Computed values

* K4CdCl6 in R-3c, neutral Cd interstitial, 44-atom cell: Hartree-Fock calculated HOMO-LUMO gap 8.103 eV
* In8PAs3Sb4 in Pm, no. 6, neutral Sb vacancy defect (site 4 of 4), periodic cell with 32 atoms: B1WC (remark: doubtful) calculated HOMO-LUMO gap 0.000 eV, net spin magnetic moment per cell 0.001 Bohr magnetons, maximum spin magnetic moment on a single atom 0.000 Bohr magnetons
* Sc4C3 in I-43d, no. 220, Nb replacing Sc, substitution level 1/16: PBEsol calculated HOMO-LUMO gap 0.000 eV
* BaLaNO in Pca2_1, no. 29, neutral N self-interstitial, periodic cell with 32 atoms: r²SCAN+D4 calculated HOMO-LUMO gap 0.476 eV
* α-MoO3 in Pnma, Li substituting for Mo, 12.5% Li: SCAN0 calculated HOMO-LUMO gap 2.591 eV, net spin magnetic moment per cell 1 Bohr magnetons, maximum spin magnetic moment on a single atom 0.895 Bohr magnetons
* Han purple (BaCuSi2O6) in I4/mmm, no. 139, neutral interstitial H atom, periodic cell with 40 atoms: r²SCAN50 calculated HOMO-LUMO gap 6.021 eV, net spin magnetic moment per cell 5 Bohr magnetons, maximum spin magnetic moment on a single atom 0.993 Bohr magnetons
* In2Ga6N7As in P3m1, no. 156: HSE06 calculated HOMO-LUMO gap 0.000 eV
* wurtzite-stannite Cu2ZnGeS4 in Pmn21, Cl substituting for S (site 1 of 3), 1 in 16: HSE06 calculated HOMO-LUMO gap 0.936 eV, net spin magnetic moment per cell 1 Bohr magnetons, maximum spin magnetic moment on a single atom 0.218 Bohr magnetons
* In5AlP4Sb2 in Pmm2, no. 25, neutral Al-on-Sb antisite, periodic cell with 24 atoms: HSE06 calculated HOMO-LUMO gap 0.000 eV
* Cd3Hg3S5Te in P3m1, no. 156, neutral Cd-on-Hg antisite (site 1 of 3), periodic cell with 36 atoms: HSEsol (remark: doubtful: the run may have ended in a false, metastable or unconverged electronic or spin state) calculated HOMO-LUMO gap 0.167 eV
* W2Mo2S5Te3 in P3m1, no. 156, Nb replacing W (next to 6 S), substitution level 1/6: rVV10 calculated HOMO-LUMO gap 0.000 eV
* In2Ga5P3Sb4 in Cm, N substituting for P (next to 4 In), 1 in 9: HSE06 calculated HOMO-LUMO gap 0.000 eV